First-principles data

Sc2NiAlO6 (R3) by PBEsol → density of states within about 0.2 eV of the Fermi energy 0.416 states/eV per atom, spin polarization around the Fermi energy 100 %, largest atomic spin magnetic moment 0.737 μB
HgZnSe2 (Cm), Pm order with 50% unlike pairs by SCAN0 (remark: doubtful: it includes the strain energy of another functional's geometry) → relative energy E_rel (reference: R3m ordering) 0.183 meV per atom
TiNi2Pd (P4/mmm) by LDA → calculated bandgap 0.00 eV
Au2Al3Zn (Pn-3m) by PBEsol → formation energy from the elements -0.36 eV atom⁻¹